Computed values

With r2SCAN, we obtain for BePb4SSe4 (space group R3m) a ρ of 6.103 g cm⁻³, an average nearest-neighbor distance of 2.648 Å, an a of 3.959 Å, a unit cell dimension c of 71.30 Å and an average distance from the Pb site to its 4 nearest neighbors of 2.993 Å.
With HSE06, we obtain for orthorhombic As1 La2 Se1 (space group Pmmn) (remark: doubtful: it includes the strain energy of another functional's geometry) a ΔEf of -2.1 eV/atom.